Simulation summary

Crystal, Symmetry, Case, Theory, Remark, Result
Mg3CdTe4, P-43m, "vanadium (V, which isn't a vacancy) on Cd's site, an ordered alloy", HSE06, this method missed its lab check on levels, full width at half maximum of the emission band at room temperature for electron capture at charge +1 0.33 eV
InAl3P4, P-43m, "Ge on In's site, an ordered alloy", HSE06, this method missed its lab check on levels, luminescence band width at room temperature for capture of a hole by the defect with charge 0 0.28 eV